Calculated properties

rev-vdW-DF2 gives the dissociation step *CHNH → *CH + *NH on the (111) facet of Mo a stretched C-N bond length in the TS geometry (bond breaking) of 1.90 Å, an absolute value of the transition-state imaginary frequency, frozen slab of 483 cm⁻¹, a transition-state net Bader charge of the adsorbate of -1.53 e and an E_ZPE(TS) − E_ZPE(IS) of -0.06 eV.
rev-vdW-DF2 gives the reaction CNH2* → NH2* + C* on Si-terminated IrSi(011) (axes b < a < c) a stretched C-N bond length in the TS geometry (bond breaking) of 2.02 Å, an absolute value of the transition-state imaginary frequency, frozen slab of 304 cm⁻¹, a transition-state net Bader charge of the adsorbate of -0.75 e and an E_ZPE(TS) − E_ZPE(IS) of -0.08 eV.